binary-encounter-Bethe (BEB) theory on Hartree-Fock orbitals with an ωB97M-V threshold predicts that gaseous Ag(PH3) (name: (phosphine)silver) (remark: not checked against measurements; Hartree-Fock's electronic state may differ from DFT's) has a total ionization cross section at an incident electron energy of 8 eV of 1.14 Å², a total ionization cross section at an incident electron energy of 10 eV of 1.90 Å², a total ionization cross section at an incident electron energy of 12 eV of 2.49 Å², a total ionization cross section at an incident electron energy of 15 eV of 3.44 Å², a total ionization cross section at an incident electron energy of 20 eV of 5.51 Å² and a total ionization cross section at an incident electron energy of 30 eV of 8.12 Å².